Simulation summary

Ca4BiPO (I4mm)
functional: r2SCAN
ab-plane effective electron mass: 0.23 m₀
c-axis electron effective mass: 1.2 m₀

BaMg9Ag3 (C2/m)
functional: r2SCAN
ρλ along the worst axis: 18.1 ×10⁻¹⁶ Ω m²

CrTiSe4 (P2/m)
functional: r2SCAN+rVV10
magnetization M: 0.41 μB per atom

Ni2PtAl (I-4m2)
functional: r2SCAN
CIELAB lightness L*: 84
CIE 1976 a* coordinate: 0.00
b* coordinate in CIELAB colour space: 4
C* (CIELAB color): 4

La2Pt6Ge (C2/m)
functional: r2SCAN
ħω_p: 3.39 eV
rms electron group velocity at EF: 4.63 ×10⁵ m/s
λ × ρ0: 21.6 ×10⁻¹⁶ Ω m²
ωp,min: 3.08 eV
maximum Drude plasma frequency: 3.69 eV
ρ0λ along the best axis: 17.4 ×10⁻¹⁶ Ω m²

Sc4GeCBi (Cmcm)
functional: r2SCAN
ε2 at 0.5 eV excluding the intraband (Drude) term: 19
ε2 at 0.75 eV excluding the intraband (Drude) term: 20
ε2 at 1 eV excluding the intraband (Drude) term: 20
ε2 at 1.25 eV excluding the intraband (Drude) term: 14
ε2 at 1.5 eV excluding the intraband (Drude) term: 13
ε2 at 2 eV excluding the intraband (Drude) term: 15

Sc7Ru2Te2 (Imm2)
functional: r2SCAN
magnetization M: 0.00 μB per atom

Mg3Cu8Sn (R3m)
functional: r2SCAN
average QTAIM charge of Mg: 1.58 e
average QTAIM charge of Cu: -0.57 e
average QTAIM charge of Sn: -0.18 e

C5H13Cl3N2Zn (P21)
functional: r2SCAN + SOC
spin splitting ΔEVB: 5 meV
energy separation of the spin-split conduction bands: 0.00 meV

Y3Rh2Ir (P4/mmm)
functional: r2SCAN
logarithmic volume derivative of the magnetic moment: 4.34
bulk modulus B: 123 GPa

La2Ag4Al5 (Fmmm)
functional: r2SCAN
V/N: 21.1 Å3/atom

Gd3SbO3 (C2/m)
functional: r2SCAN
5p orbital population per Sb atom (occupied states): 4.0
occupied Sb 5p band center relative to the valence band maximum: -2.21 eV
2p orbital population per O atom (occupied states): 4.8
occupied O 2p band center relative to the valence band maximum: -5.26 eV

LaNi2SbAs (P4/nmm)
functional: r2SCAN
electric field gradient Vzz at La: -2.16 ×10²¹ V/m²
EFG asymmetry parameter η at the La site: 0.00
unsigned quadrupole coupling constant (QCC) of La: 10.7 MHz
highest La NQR frequency: 2.30 MHz
electric field gradient Vzz at Sb: 3.71 ×10²¹ V/m²
EFG asymmetry parameter η at the Sb site: 0.00

Rb2NaAsO4 (P21/m)
functional: r2SCAN
average Bader volume of Rb: 25.6 Å^3
average Bader volume of Na: 8.3 Å^3
average Bader volume of As: 7.9 Å^3
average Bader volume of O: 18.0 Å^3

Ag2MgCl5 (C2/m)
functional: r2SCAN+rVV10
average QTAIM charge of Ag: 0.74 e
average QTAIM charge of Mg: 1.74 e
average QTAIM charge of Cl: -0.65 e

Rb2RuTa3O12 (R-3m)
functional: r2SCAN
4p orbital population per Rb atom (occupied states): 6.0
occupied Rb 4p band center relative to the valence band maximum: -9.61 eV
4d orbital population per Ru atom (occupied states): 5.3
occupied Ru 4d band center relative to the valence band maximum: -5.53 eV
5d orbital population per Ta atom (occupied states): 2.3
occupied Ta 5d band center relative to the valence band maximum: -3.92 eV